{"compound": "SrCa2NSb", "space_group": "P4/mmm", "method": "PET-OMAD-S+D3(BJ) (machine-learned potential)", "formation enthalpy [eV per atom]": -1.2}
{"compound": "Cd6Te4SSe", "space_group": "Cm", "method": "r2SCAN", "formation enthalpy [eV per atom]": -0.6}
{"compound": "MnHfN2", "space_group": "P3m1", "method": "SCAN+rVV10", "remark": "doubtful: a missing or small moment may come from starting with too little spin, or none", "formation enthalpy [eV per atom]": -1.1}
{"compound": "CsBaBr3", "space_group": "I4/mcm", "method": "r2SCAN", "formation enthalpy [eV per atom]": -2.4}
{"compound": "InBPAs", "space_group": "P3m1", "method": "PET-OMAD-S (machine-learned potential)", "formation enthalpy [eV per atom]": 0.1}
{"compound": "Cs2CdCl3I", "space_group": "I4mm", "method": "PBEsol", "formation enthalpy [eV per atom]": -1.6}
{"compound": "CuScCl4", "space_group": "I-4", "method": "vdW-DF3-opt2", "formation enthalpy [eV per atom]": -1.6}
{"compound": "Ta4Ru3", "space_group": "P6/mmm", "method": "PBEsol", "formation enthalpy [eV per atom]": -0.1}
{"compound": "Pb2SSe", "space_group": "C2/m", "method": "WC", "remark": "doubtful: it includes the strain energy of another functional's geometry", "formation enthalpy [eV per atom]": -0.5}
{"compound": "ScTaP", "space_group": "P4/nmm", "method": "RPA@r²SCAN", "formation enthalpy [eV per atom]": -1.0}
{"compound": "In2AlSb3", "space_group": "I-4m2", "method": "LDA", "formation enthalpy [eV per atom]": -0.1}
{"compound": "Y2Sc2As3S", "space_group": "Cmmm", "method": "PET-OMAD-S (machine-learned potential)", "formation enthalpy [eV per atom]": -1.6}